Computed values

Compound & Symmetry & System & Theory & Remark & Result \\
\hline
CuAu-ordered CuInS$_2$ & No. 115 & Na dopant on an In site, sublattice concentration 1/8 & MACE-MPA-0 (machine-learned potential) & - & substitution energy -0.09 eV \\
VNbO4 & Cmm2 & - & BEEF-vdW & - & density of states N(E) averaged over approximately E$_F$ ± 0.2 eV 0.512 states/eV per atom; spin polarization near the Fermi level 81.19 %; largest atomic spin magnetic moment 1.527 μ_B \\
rhombohedral Ba$_3$La$_4$O$_9$ & No. 146 & Br dopant on an O site (site 3 of 3), sublattice concentration 1/18 & hybrid DFT (HSE06) & - & theoretical maximum gap around the Fermi energy 3.859 eV; theoretical energy gap between occupied and unoccupied states 0.000 eV \\
orthorhombic SrCu$_2$O$_3$ & No. 65 & Ru dopant on a Cu site, sublattice concentration 1/12 & DFT-PBEsol & doubtful: two programs disagree under PBEsol & substitution energy 0.90 eV \\
cubic ScAuZnIn & No. 216 & Hg dopant on a Zn site, sublattice concentration 1/8 & optPBE-vdW & - & density of states N(E) averaged over approximately E$_F$ ± 0.4 eV 0.367 states/eV per atom \\
NbCo & Pnma & - & DFT-PBEsol & - & density of states N(E) averaged over approximately E$_F$ ± 0.4 eV 0.822 states/eV per atom \\
monoclinic In$_2$Ga$_2$S$_3$Se$_3$ (100) & No. 5 & t$_{film}$ = 4.8 Å & mBEEF & - & ionisation energy 6.35 eV \\
orthorhombic Hf$_5$ZrSn$_2$Ge & No. 38 & - & SevenNet-0 (machine-learned potential) & - & formation energy from the elements -0.48 eV/atom \\
Pt4AuCu & P4/mmm & - & DFT (r2SCAN) & - & density of states N(E) averaged over approximately E$_F$ ± 0.4 eV 1.042 states/eV per atom \\
Sc3CuZnCd2Si2 & Amm2 & - & DFT (r2SCAN) & - & average distance from Cd to its 12 nearest neighbors 2.943 Å \\
tetragonal Ni$_3$CuAl$_2$ & No. 123 & - & DFT (r2SCAN) & - & a 2.881 Å; lattice constant c 8.255 Å; density ρ 7.112 g/cm^3; mean nearest-neighbour distance 2.446 Å; average distance from Cu to its 14 nearest neighbors 2.612 Å \\
rhombohedral KNbO3 & R3m & Ga substituting for Nb, 1 in 9 & DFT-PBEsol & - & substitution energy 7.13 eV \\
monoclinic HfMnO$_4$ & No. 13 & F dopant on an O site (next to 2 Hf and 1 Mn), sublattice concentration 1/16 & r²SCANh & not the ground state & theoretical maximum gap around the Fermi energy 1.914 eV; theoretical energy gap between occupied and unoccupied states 1.914 eV; total magnetization of the cell 13 μ_B; largest atomic spin magnetic moment 3.720 μ_B \\
monoclinic Ta$_2$SnO$_6$ (110) & No. 12 & t$_{film}$ = 14.1 Å & r²SCAN+rVV10 & - & E$_{vac}$ − E$_{CBM}$ 2.81 eV \\
orthorhombic Pt$_5$Ag$_3$ & No. 65 & neutral Ag monovacancy (next to 4 Ag and 8 Pt), platinum-rich, 32 atoms/cell & DFT-PBEsol & - & ΔE$_f$ 1.24 eV \\
monoclinic Ga$_2$S$_3$ & - & - & HSE03 & - & optical absorption threshold at 10 per micron 4.028 eV; reflectivity at 589 nm 18.19 %; 589 nm refractive index 2.487; imaginary part of the refractive index at 589 nm 0.000; 193 nm refractive index 2.744; imaginary part of the refractive index at 193 nm 1.584 \\